We ran PBE on TiC/1.8-nm HfO2/0.4-nm SiO2 with 1 cap-plane Al, 2 oxygen-plane N and 4 contact-plane Hf atoms and found that its work per unit area to separate the interface into two free surfaces is 7.41 J/m2. We ran PBEsol on TlPbErO3 (Pnma) (remark: 4f moments left out) and found that its net spin moment is 0.0 μB/atom. When CrB-type ThRh (0 1 0) is calculated with r2SCAN+rVV10, the surface energy per unit area is 1.4 J/m2. When Si: the Si(001) surface with 1 Cl and 2 Ge added, structure 4fabb9 is calculated with PBEsol, the total energy change from the initial state is -0.97 eV. When the (0001) surface of TaIrPd2 (R-3m) is calculated with RPBE, the C adsorption energy (RPBE) is 3.31 eV, the O adsorption energy (RPBE) is -0.63 eV and the ΔE_C* − ΔE_O* (RPBE) is 3.95 eV. We ran r²SCAN on LaThPbSb (Pmm2) and found that its density ρ is 8.41 g/cm³, its energy relative to competing phases is 12 meV/atom, its cohesion energy is 4.81 eV per atom and its D(E_F) is 0.22 per eV per atom. When the point defect H_{i} in orthorhombic perovskite CaHfO3 is calculated with r²SCAN, the relaxation volume of one H interstitial is 3.4 Å3 and the net cell magnetic moment change ΔM for one added H atom is 1 Bohr magnetons. We ran r²SCAN on NaNbB2O6 (Cc) and found that its theoretical direct band gap is 3.92 eV. We ran r2SCAN+rVV10 on AcS (21-30) (No. 187) and found that its surface energy per unit area is 0.9 J/m2. We ran r²SCAN on Y2NiCu (Fm-3m) and found that its net spin moment is 0.0 μB/atom. When CaAlSnH (No. 156) is calculated with r2SCAN+rVV10, the formation enthalpy is -0.5 eV per atom. We ran RPBE on the +2% strained Ni3Zn/Co/Ni(111) surface at 210 °C and found that its lowest swap energy with the first subsurface layer is 0.18 eV and its ΔE for CO adsorption is -1.45 eV. When rocksaline MgWN2 is calculated with r²SCAN, the theoretical bandgap energy is 1.2 eV. We ran PBE perturbation theory with r2SCAN-D4 force constants on a ZIF with beryllium centers, hydrogen at ring sites 4 and 5, and chlorine at site 2 and found that its static dielectric constant is 2.20. We ran r²SCAN on RaPaF7 (No. 11) and found that its density ρ is 6.66 g/cm³, its energy relative to competing phases is -126 meV/atom and its cohesion energy is 5.69 eV per atom. When GaAs, doped with 10^18.5 cm⁻³ Zn, grown at 900 °C with anion share 1 is calculated with r2SCAN (remark: in holes, at the solubility limit), the log10 doping limit (cm⁻³) is 20.34. When TlBiCl6 (No. 12) is calculated with DD-RSH-CAM with spin-orbit coupling, the theoretical DD-RSH-CAM minimum direct gap minus fundamental gap is 0.46 eV. We ran derived from a search for surface states (r2SCAN) on Y2PoO2 (I4/mmm) and found that its semi-local surface gap normalised to the bulk value, E_g,surf/E_g,bulk is 94 %. When PdSbSe (No. 198) is calculated with r2SCAN+rVV10, the net spin moment is 0.0 μB/atom. When RbNbCl6 (C2/c) is calculated with r²SCAN, the net spin moment is 0.0 μB/atom. When CaPb3 (1 1 0) (No. 221) is calculated with PBE, the work function φ is 3.6 eV. When the point defect P_{S} in Cs2SiS3 (No. 12) is calculated with r2SCAN+rVV10, against HSE06's band edges, the min(E_T − E_V, E_C − E_T) for the deepest defect level is 1.77 eV, the donor energy level below the bottom of the conduction band is 2.93 eV and the height of the impurity acceptor level above the valence-band edge is 1.77 eV. When beta-HgCrO4 (0 1 0) (no spin) is calculated with r2SCAN+rVV10, the surface energy per unit area is 0.5 J/m2. We ran r²SCAN on the (010) surface of SrBe2Si2O7 (Pmn21) and found that its IP is 6.7 eV.